First-principles data

MgZn3Se4 [P-43m], Er on Zn's site, an ordered alloy
functional: DD-RSH-CAM
distance from the Er atom to its nearest neighbour, Se (charge +1): 2.67 Å
displacement of the Er atom from the lattice site (charge +1): 0.01 Å